ScIn₃S₆ (R3) / r2SCAN's bands fitted to HSE06's (with spin-orbit coupling) / band-gap energy of the bands employed, from HSE06 with spin-orbit coupling (SOC): 2.37 eV
Mg₂Ge₂As₃P (C2) / r2SCAN's bands fitted to HSE06's (with spin-orbit coupling) / band-gap energy of the bands employed, from HSE06 with spin-orbit coupling (SOC): 1.77 eV
Mg2ZnS3 (Cc) / r2SCAN's bands fitted to HSE06's (with spin-orbit coupling) / band-gap energy of the bands employed, from HSE06 with spin-orbit coupling (SOC): 4.12 eV
CaHgCd₂Se₄ (I-42m) / r2SCAN's bands fitted to HSE06's (with spin-orbit coupling) / band-gap energy of the bands employed, from HSE06 with spin-orbit coupling (SOC): 1.73 eV
Cu₂ZnGeTe₂S₂ (Pmn2₁) / r2SCAN's bands fitted to HSE06's (with spin-orbit coupling) / band-gap energy of the bands employed, from HSE06 with spin-orbit coupling (SOC): 1.35 eV
CuGa2AsS2 (I-4m2) / r2SCAN's bands fitted to HSE06's (with spin-orbit coupling) / band-gap energy of the bands employed, from HSE06 with spin-orbit coupling (SOC): 1.14 eV
MgCdZn₂O₄ (Pc), temperature: 900, bands: hse06, carriers: electrons, doping: 19 / r2SCAN's bands fitted to HSE06's (with spin-orbit coupling) / band-gap energy of the bands employed, from HSE06 with spin-orbit coupling (SOC): 2.60 eV
Cd₂GeSiAs₄ (I-4) / r2SCAN's bands fitted to HSE06's (with spin-orbit coupling) / band-gap energy of the bands employed, from HSE06 with spin-orbit coupling (SOC): 1.01 eV
Cu₂MgSnTe₄ (I-42m) / r2SCAN's bands fitted to HSE06's (with spin-orbit coupling) / band-gap energy of the bands employed, from HSE06 with spin-orbit coupling (SOC): 0.75 eV
MgZn₃Se₄ (I-42m) / r2SCAN's bands fitted to HSE06's (with spin-orbit coupling) / band-gap energy of the bands employed, from HSE06 with spin-orbit coupling (SOC): 2.62 eV
chalcopyrite copper gallium telluride (I-42d) / r2SCAN's bands fitted to HSE06's (with spin-orbit coupling) / band-gap energy of the bands employed, from HSE06 with spin-orbit coupling (SOC): 1.17 eV
MgZnTe₂ (P-4m2) / r2SCAN's bands fitted to HSE06's (with spin-orbit coupling) / band-gap energy of the bands employed, from HSE06 with spin-orbit coupling (SOC): 2.25 eV
ZnIn₂SnP₄ (I-42m) / r2SCAN's bands fitted to HSE06's (with spin-orbit coupling) / band-gap energy of the bands employed, from HSE06 with spin-orbit coupling (SOC): 1.67 eV
pyrite-type CdSe₂ (Pa-3) / r2SCAN's bands fitted to HSE06's (with spin-orbit coupling) / band-gap energy of the bands employed, from HSE06 with spin-orbit coupling (SOC): 1.47 eV
Bi₂AsS₂ (C2/m) / r2SCAN's bands fitted to HSE06's (with spin-orbit coupling) / band-gap energy of the bands employed, from HSE06 with spin-orbit coupling (SOC): 0.12 eV
chalcopyrite AGSe / r2SCAN's bands fitted to HSE06's (with spin-orbit coupling) / band-gap energy of the bands employed, from HSE06 with spin-orbit coupling (SOC): 1.35 eV
Cd₄Se₃S (Pmn2₁) / r2SCAN's bands fitted to HSE06's (with spin-orbit coupling) / band-gap energy of the bands employed, from HSE06 with spin-orbit coupling (SOC): 1.63 eV
Ruddlesden-Popper barium orthoplumbate (I4/mmm) / r2SCAN's bands fitted to HSE06's (with spin-orbit coupling) / band-gap energy of the bands employed, from HSE06 with spin-orbit coupling (SOC): 2.42 eV
Na₂MgSiO₄ (Pc) / r2SCAN's bands fitted to HSE06's (with spin-orbit coupling) / band-gap energy of the bands employed, from HSE06 with spin-orbit coupling (SOC): 5.64 eV
NaBiTe₂ (R-3m) / r2SCAN's bands fitted to HSE06's (with spin-orbit coupling) / band-gap energy of the bands employed, from HSE06 with spin-orbit coupling (SOC): 0.75 eV
magnesium tetraboride (Pnma) / r2SCAN's bands fitted to HSE06's (with spin-orbit coupling) / band-gap energy of the bands employed, from HSE06 with spin-orbit coupling (SOC): 0.69 eV
Sc2UO6 (P42/mnm) / r2SCAN's bands fitted to HSE06's (with spin-orbit coupling) / band-gap energy of the bands employed, from HSE06 with spin-orbit coupling (SOC): 3.67 eV
Cd4BeTe5 (I-4) / r2SCAN's bands fitted to HSE06's (with spin-orbit coupling) / band-gap energy of the bands employed, from HSE06 with spin-orbit coupling (SOC): 1.68 eV
stannum indium sulfide (R3m) / r2SCAN's bands fitted to HSE06's (with spin-orbit coupling) / band-gap energy of the bands employed, from HSE06 with spin-orbit coupling (SOC): 1.33 eV
K₂Ni₃Se₄ (Fddd) / r2SCAN's bands fitted to HSE06's (with spin-orbit coupling) / band-gap energy of the bands employed, from HSE06 with spin-orbit coupling (SOC): 1.64 eV
RbSbBrF₃ (P-1) / r2SCAN's bands fitted to HSE06's (with spin-orbit coupling) / band-gap energy of the bands employed, from HSE06 with spin-orbit coupling (SOC): 4.67 eV
Mg₃SeS₂ (P-3m1), temperature: 900, bands: hse06, carriers: holes, doping: 19 / r2SCAN's bands fitted to HSE06's (with spin-orbit coupling) / band-gap energy of the bands employed, from HSE06 with spin-orbit coupling (SOC): 2.81 eV
Ba₃NbAs₃O (Pnma) / r2SCAN's bands fitted to HSE06's (with spin-orbit coupling) / band-gap energy of the bands employed, from HSE06 with spin-orbit coupling (SOC): 1.58 eV
zinc-blende indium phosphide / r2SCAN's bands fitted to HSE06's (with spin-orbit coupling) / band-gap energy of the bands employed, from HSE06 with spin-orbit coupling (SOC): 1.40 eV
tetradymite Bi₂Te₂S, temperature: 600, bands: hse06, carriers: holes, doping: 19 / r2SCAN's bands fitted to HSE06's (with spin-orbit coupling) / band-gap energy of the bands employed, from HSE06 with spin-orbit coupling (SOC): 0.18 eV
AgIn₂PSe₂ (I-4m2) / r2SCAN's bands fitted to HSE06's (with spin-orbit coupling) / band-gap energy of the bands employed, from HSE06 with spin-orbit coupling (SOC): 0.81 eV
RhSbTe (P213) / r2SCAN's bands fitted to HSE06's (with spin-orbit coupling) / band-gap energy of the bands employed, from HSE06 with spin-orbit coupling (SOC): 0.72 eV